Formula & Case & Method & Remark & Result \\
\hline
transfer of Cl from Ti(N(CH3)2)2(NH3)Cl2* to the surface, giving Ti(N(CH3)2)2(NH3)Cl* and Cl*, on N/Ti-terminated TiN(100) & - & r2SCAN+rVV10//rev-vdW-DF2 & the same calculation in rev-vdW-DF2 missed its lab check & activation energy from the adsorbed reactant 0.98 eV \\
the reaction cyclo[CH2CH2CH2CH2CH2]* → cyclo[CH2CH2CH2CH2CH]* + H* on Si-terminated Mo5Si3(110) & - & r2SCAN+rVV10//rev-vdW-DF2 & the same calculation in rev-vdW-DF2 missed its lab check & activation energy from the adsorbed reactant 1.02 eV; ETS relative to the gas-phase reactant 0.55 eV \\
the reaction CCHCC* → CHC* + C2* on Ir(100) & - & optB88-vdW//rev-vdW-DF2 & the same calculation in rev-vdW-DF2 missed its lab check & activation energy from the adsorbed reactant 1.43 eV \\
*MoCl4 → *MoCl3 + *Cl on CO*-precovered Mo(110), 10.7 CO* nm⁻² & lateral cell area: 1.12 nm² & rev-vdW-DF2 & this method missed its lab check on clean surfaces' barriers; it may split as it lands; a ligand has nearly left the adsorbed molecule; the saddle has no imaginary mode on a rigid slab & activation energy from the adsorbed reactant 0.25 eV \\
the reaction SiH3CH3* → CH3* + SiH3* on Si-terminated C54-TiSi2(111) precovered with 8.8 Si per nm² & 1.36 nm² cell & optB88-vdW//rev-vdW-DF2 & the same calculation in rev-vdW-DF2 missed its lab check on clean surfaces' barriers & activation energy from the adsorbed reactant 1.71 eV; activation energy of the reverse reaction from the separately adsorbed products 2.22 eV; ETS relative to the gas-phase reactant 1.33 eV \\
Si(CH3)3(OH)(a) → Si(CH3)3(a) + OH(a) on the tungsten (110) surface & - & RPBE//rev-vdW-DF2 & - & activation energy from the adsorbed reactant 1.03 eV; ETS relative to the gas-phase reactant 0.85 eV \\
reaction Ru(C2H5)Cp(CO)2* → RuCp(CO)2* + C2H5* on Ru(10-15) precovered with 1.8 (Cp) per nm² & lateral cell area: 1.69 nm² & optB88-vdW//rev-vdW-DF2 & the same calculation in rev-vdW-DF2 missed its lab check on clean surfaces' barriers; the barrier may be far too high, as the path may not begin at the reactant's lowest pose & activation energy from the adsorbed reactant 1.11 eV; ETS relative to the gas-phase reactant -2.09 eV \\
reaction Rh(EtCp)(CO)2* → Rh(cyclo[C(CHCH3)CHCHCHCH])(CO)2* + H* on Rh(111) precovered with 5.7 NH per nm² & lateral cell area: 1.57 nm² & optB88-vdW//rev-vdW-DF2 & the same calculation in rev-vdW-DF2 missed its lab check on clean surfaces' barriers & activation energy from the adsorbed reactant 0.87 eV; ETS relative to the gas-phase reactant -1.67 eV; difference in gas-referenced transition-state energy between the covered and clean surfaces (covered − clean) 1.13 eV \\
reaction Si3H8* → SiH3SiHSiH3* + H* on Si-terminated PtSi(011) (axes b < a < c) precovered with 3.8 CH3 per nm² & lateral cell area: 1.58 nm² & r2SCAN+rVV10//rev-vdW-DF2 & the same calculation in rev-vdW-DF2 missed its lab check on clean surfaces' barriers & activation energy from the adsorbed reactant 0.18 eV; activation energy of the reverse reaction from the separately adsorbed products 1.80 eV; ETS relative to the gas-phase reactant -0.37 eV; difference in gas-referenced transition-state energy between the covered and clean surfaces (covered − clean) 0.06 eV \\
the reaction Al(hfac)* → Al* + hfac* on Al-terminated θ-CuAl2(001) precovered with 8.2 F per nm² & 1.83 nm² cell, hfac: hexafluoroacetylacetonate & optB88-vdW//rev-vdW-DF2 & the same calculation in rev-vdW-DF2 missed its lab check on clean surfaces' barriers; the surface itself rearranges; the barrier may be too high, as the path starts above the reactants' lowest state; the layer rearranges into a higher form than its reference, and a lower one may exist; may include a further rebuilding of the surface & activation energy from the adsorbed reactant 1.42 eV \\
the reaction Hf(NH3)Br2* → Hf(NH3)Br* + Br* on Hf/N-terminated HfN(100) & - & rev-vdW-DF2 & this method missed its lab check; the top lies below the separated reactants or products & activation energy from the adsorbed reactant 0.70 eV \\
splitting of adsorbed Al(N(CH3)2)2Cl into surface-bound Al(N(CH3)2)2 and one chlorine adatom on the aluminum-terminated (10-11) face of Ni2Al3 & - & optB88-vdW//rev-vdW-DF2 & the same calculation in rev-vdW-DF2 missed its lab check & activation energy from the adsorbed reactant 1.02 eV; ETS relative to the gas-phase reactant -2.46 eV \\
CF2C(O)CC(CF2)O* → CF2C(O)CC(CF)O* + F* on Al/Cu-terminated η2-CuAl(001) (axes b < c < a) & - & rev-vdW-DF2 & this method missed its lab check; the saddle has no imaginary mode on a rigid slab & activation energy from the adsorbed reactant 0.26 eV \\
elementary step ZrBr* → Zr* + Br* over the Si-terminated (021) surface of ZrSi2 (cell axes c < a < b) & - & RPBE//rev-vdW-DF2 & - & activation energy from the adsorbed reactant 1.42 eV \\
loss of SiH3 from adsorbed Si3H8, giving SiH3SiH2* and SiH3*, on Si-terminated CoSi2(111) already carrying 1.8 PF3 per nm² & lateral cell area: 1.12 nm² & rev-vdW-DF2 & this method missed its lab check on clean surfaces' barriers & activation energy from the adsorbed reactant 0.83 eV; ETS relative to the gas-phase reactant 0.22 eV; difference in gas-referenced transition-state energy between the covered and clean surfaces (covered − clean) -0.02 eV \\
the reaction cyclo[CH2CH2CH2CH2CH2CH]* → cyclo[CH2CH2CH2CH2CHCH]* + H* on Pt(111) & - & r2SCAN+rVV10//rev-vdW-DF2 & the same calculation in rev-vdW-DF2 missed its lab check & activation energy from the adsorbed reactant 0.73 eV \\